Simulation summary

Compound; Space group; Functional; Mean interband ε2 from 800 to 2500 nm
YRh3As; I4mm; DFT (r2SCAN); 46
Y2Pt9Al; Cmmm; DFT (r2SCAN); 48